Q: What does revPBE give for substitutional K on the Ba site in ordered Ba0.5Sr0.5 [Pm-3m, No. 221] (1 in 16) (remark: doubtful: it includes the strain energy of another functional's geometry)?
A: The substitution energy is 0.4 eV.

Task: estimate the LAK result for substitutional In on the Ga site (site 1 of 3) in Ga5Al2Sb7 [Imm2, No. 44] (1 in 10) (remark: doubtful: it includes the strain energy of another functional's geometry).
Answer: substitution energy 0.0 eV

Q: What does optB88-vdW give for substitutional Cd on the Zn site in NiZnAl4 [I422, No. 97] (1 in 4) (remark: doubtful: it includes the strain energy of another functional's geometry)?
A: The substitution energy is 1.3 eV.

Task: estimate the PET-OMat-S (machine-learned potential) result for substitutional Fe on the Mo site in 2H-molybdenum(IV) telluride (under +2% of biaxial strain in the (0001) plane, 1 in 8) (remark: doubtful: it includes the strain energy of another functional's geometry).
Answer: substitution energy 1.4 eV

Q: What does PET-OMat-S (machine-learned potential) give for Co substituting for Mn in Ti2MnOs [Fm-3m] (1 in 8)?
A: The substitution energy is -0.5 eV.

Task: estimate the PET-OMat-S+D3(BJ) (machine-learned potential) result for substitutional Te on the Br site (site 2 of 4) in ordered Hf0.5Zr0.5Br4 [P2, No. 3] (1 in 32).
Answer: substitution energy 2.9 eV

Q: What does vdW-DF-C09 give for substitutional Ga on the Al site (6-fold site) in θ-aluminium oxide [C2/m, No. 12] (1 in 12) (remark: doubtful: it includes the strain energy of another functional's geometry)?
A: The substitution energy is 3.1 eV.

Task: estimate the r2SCAN+D3(BJ) result for substitutional Zn on the In site in HgIn [R-3m, No. 166] (under +2.4% of biaxial strain in the (0001) plane, 1 in 16).
Answer: substitution energy 0.4 eV

Task: estimate the PET-OMat-S (machine-learned potential) result for Ga substituting for Si in Mg2HfSiAs4 [I-4] (1 in 4).
Answer: substitution energy 0.0 eV

Q: What does PBEsol give for substitutional Hg on the Cd site (site 1 of 2) in Cd2ZnS3 [P3m1, No. 156] (1 in 8) (remark: doubtful: it includes the strain energy of another functional's geometry)?
A: The substitution energy is 0.9 eV.

Task: estimate the PET-OMat-S (machine-learned potential) result for Br substituting for Se in SiSe2 [C2/c] (1 in 24) (remark: doubtful: it includes the strain energy of another functional's geometry).
Answer: substitution energy 0.7 eV

Q: What does PET-OMat-S (machine-learned potential) give for substitutional Sb on the S site in B2S2Te [I41md, No. 109] (1 in 12)?
A: The substitution energy is 2.1 eV.